Simulation summary

With RPBE//r2SCAN+rVV10, we obtain for the etch step *Al + *OH + HF(g) + HF(g) → *Al-F + HF(g) + H2O(g) (HF turning OH into H2O, with a second HF as the proton's relay) on amorphous Al₂O₃ surface with 7.2 OH nm⁻² (1.11 nm² cell) (remark: not checked against measurements; one patch of a glass that a learned potential made; the surface is metastable, as it has a lower form) a reaction energy (from the separated reactants to the separated products) of -0.68 eV, a reaction energy (from the separated reactants to the separated products, at the best site found) of -0.76 eV, a reaction energy (from the separated reactants to the adsorbed products, before desorption) of -1.00 eV and a desorption energy of both gaseous products of 0.32 eV.